First-principles data

When cubic Gd3ScC (No. 221) is calculated with sX-LDA, the net magnetization is 5.2 μB/atom.
We ran DFT-LDA on hexagonal MgCo5 (No. 189) and found that its net magnetization is 1.2 μB/atom.
We ran LDA (VWN) on hexagonal CrSnO2 (No. 194) and found that its net magnetization is 0.7 μB/atom.
When rhombohedral KIrF6 (No. 166) is calculated with DFT-LDA, the net magnetization is 0.2 μB/atom.
When orthorhombic ordered EuS0.25Se0.5Te0.25 (No. 65) is calculated with TASK, the net magnetization is 3.5 μB/atom.
We ran HISS on LiSrCuCl5F (P1) and found that its net magnetization is 0.2 μB/atom.
When rhombohedral MnPtCl6 (No. 148) is calculated with TASK, the net magnetization is 0.0 μB/atom.
We ran r2SCAN meta-GGA on tetragonal MnCd3Se4 (No. 111) (constrained to the MnHg3Se4 lattice) and found that its net magnetization is 0.0 μB/atom.
We ran r2SCAN meta-GGA on MnAl (Pm-3m) (+2% biaxial strain in the (111) plane, other dimensions held) and found that its net magnetization is 1.7 μB/atom.
We ran optPBE-vdW on tetragonal ScMnRh2 (No. 123) and found that its net magnetization is 1.1 μB/atom.
When ilmenite-type NaMnCl3 (biaxially strained by -3% in the (11-20) plane) is calculated with r²SCAN+rVV10, the net magnetization is 1.0 μB/atom.
When tetragonal CaPtMnSi2 (No. 119) is calculated with r²SCAN+rVV10, the net magnetization is 0.7 μB/atom.